tetragonal Sr2Mg2SiGe (space group P4mm, #99), uniaxial [110] strain of -0.75% by WC => N(E) within ~0.2 eV of E_F 0.101 states/eV per atom
BaPd2Sn2 (space group P-1) by hybrid DFT (HSE06) (remark: doubtful) => volume per atom 25.5 Å³/atom
monoclinic Zr2TaSe4Te2 (space group C2/m, #12) by r2SCAN+D3(BJ) => formation energy from the elements -1.14 eV atom⁻¹
wurtzite BeSe by G0W0+BSE => n(589 nm) with excitonic effects 2.586